First-principles data

At the HSE06 level, triclinic ordered Al₀.₇₅Ga₀.₂₅PS₃Se in P1, no. 1 (remark: doubtful: it includes the strain energy of another functional's geometry) shows an energy of mixing from AlPS3Se and GaPS3Se in the P1 structure of 0.073 meV/atom.
According to WC, AlGaP2S6Se2 in P1 (remark: doubtful: it includes the strain energy of another functional's geometry) has an energy of mixing from AlPS3Se and GaPS3Se in the P1 structure of 0.123 meV/atom.